First-principles data

compound & space group & system & theory & remark & result \\
\hline
LiN3 & R-3m & (11-20) surface, 8.1 Å film & TM & doubtful: it includes the strain energy of another functional's geometry & surface energy 0.3 J m⁻² \\
TaSi2 (tantalum disilicide) & P3_212, no. 153 & Cu_{Ta}, 1 in 9 & HSE06 hybrid DFT & doubtful: it includes the strain energy of another functional's geometry & substitution energy 3.6 eV \\